We ran B3LYP on a neutral Te antisite on the Zn site (site 4 of 6) in monoclinic S4SeTeZn6 (space group Cm) (36-atom cell) and found that its calculated widest gap near the Fermi level is 1.500 eV and its calculated gap between filled and empty levels is 1.500 eV.